Calculated properties

Task: estimate the r²SCAN result for Zr5Rh (P4/mmm).
Answer: interband ε$_{2}$ at 3 eV 14 and interband ε$_{2}$ at 5 eV 9.0

Q: What does HSE06 give for Na$_{2}$HgSe$_{2}$ (I4/mmm, tetragonal)?
A: The calculated smallest direct gap is 2.36 eV, the calculated band gap with SOC is 1.85 eV and the calculated minimum direct band gap with spin-orbit coupling is 2.24 eV.

Task: estimate the r2SCAN+rVV10 shifted to the HSE06 gap result for CaRuF$_{6}$ (C2/m, monoclinic).
Answer: long-wavelength refractive index 1.63, high-frequency relative permittivity 2.67, refractive index n (λ = 589 nm) 1.66, Δn(λ → ∞) 0.079, birefringence (λ = 589 nm) 0.081 and photon energy at which the direct absorption coefficient reaches 1 μm⁻¹ 2.71 eV

Task: estimate the r²SCAN result for TcAlGe (I4mm, tetragonal).
Answer: electric field gradient (EFG) V$_{zz}$ at technetium nuclei -7.78 ×10²¹ V/m², Tc quadrupolar asymmetry parameter η$_{Q}$ 0.00, magnitude of the Tc quadrupole coupling constant 24.3 MHz, Tc NQR frequency ν$_{NQR}$ (highest line) 4.04 MHz, electric field gradient (EFG) V$_{zz}$ at aluminum nuclei -1.70 ×10²¹ V/m² and Al quadrupolar asymmetry parameter η$_{Q}$ 0.00

In the lab, Cs3GeAsSe5 (monoclinic) shows a density of 4.327 g/cm³ (calculated from X-ray cell).
Task: estimate the r2SCAN+rVV10 result for Cs$_{3}$GeAsSe$_{5}$ (P2$_{1}$/c, monoclinic).
Answer: energy above hull (E$_{hull}$) 0.0 meV/atom, crystal binding energy relative to isolated atoms 3.25 eV/atom and density 4.45 g/cm3

Task: estimate the r2SCAN+U+rVV10 result for KCaCrBr$_{6}$ (P-31c, trigonal).
Answer: average QTAIM charge of K 0.85 e, average QTAIM charge of Ca 1.56 e, average QTAIM charge of Cr 1.52 e and average QTAIM charge of Br -0.66 e

Q: What does r²SCAN give for TaPd$_{8}$Zn$_{2}$ (C2/m, monoclinic)?
A: The enthalpy of formation is -0.42 eV/atom.

Q: What does r2SCAN+rVV10 give for C$_{13}$H$_{20}$Br$_{2}$N$_{4}$Ni (P-1, triclinic)?
A: The density of states effective mass for electrons is 13 mₑ, the N$_{C}$ (300 K) is 1.1e+21 cm^-3, the spacing of the two lowest conduction bands in the spin channel of the CBM is 0.00 eV, the energy offset to the CBM of the other spin channel is 2.36 eV, the hole mass is 14 mₑ and the m$_{dh}$* is 5.2 mₑ.